Computed values

Crystal; Space group; System; Theory; Remark; Shortest Ar–Li bond length, q = +4 [Å]; Shortest Ar–Li bond length, q = +2 [Å]; Shortest Ar–O bond length, q = 0 [Å]
rhombohedral LiNbO3; R3c; interstitial argon atom; DD-RSH-CAM; the guest may have taken a host atom's site; 2.27; 2.21; 2.41